H_i near the a-ZrO2/a-Al2O3 interface, 2.7 Å from interface 1 in a-Al2O3, bonded to 1 O for q = +1 and to 1 Al for q = -1 / HSE06 hybrid DFT (remark: one site in one model; a metastable level; this method missed its lab check; includes rebonding) / unrelaxed trap level (0 → -1, initial-state geometry) above the valence band top of amorphous ZrO2: 4.82 eV / E(q = -1, geometry of q = 0) − E(q = -1, relaxed geometry): 2.44 eV / unrelaxed trap level (-1 → 0, initial-state geometry) above the valence band top of amorphous ZrO2: 0.39 eV / E(q = 0, geometry of q = -1) − E(q = 0, relaxed geometry): 1.98 eV / ΔQ (0/-1): 10.0 amu^½ Å